rVV10 run on ZnSnSeTe (#6) finished: mean distance from the Zn site to its 3 nearest neighbours = 2.648 Å